First-principles data

When a Zn atom (bonded to 5 O; 3.52 Å from the defect) at interstitial H (charge -1; as H on metal; nearest metals Zn at 1.7 Å, In at 1.8 Å, Ga at 2.9 Å, Zn at 3.0 Å and In at 3.2 Å) in amorphous-phase InGaZnO4 is calculated with DFT-r2SCAN (remark: such values missed their lab check; a learned potential made the glass; usually not the lowest form at this charge; includes a lasting rearrangement of the glass), the QCC C_Q for Zn-67 is 12.3 MHz and the electric field gradient asymmetry parameter is 0.58.